DFT results

1. freestanding GeO2 thin film with (100) surfaces and 2 cation layers derived from the orthorhombic α-PbO2-type structure (Pbcn), indices based on a 4.3 × 5.3 × 4.8 Å unit cell, bare surfaces: one-shot HSE06 on r2SCAN+rVV10 orbitals and geometries (remark: not checked against measurements) bulk energy of the corresponding polymorph with respect to rutile (P42/mnm) 115 meV per cation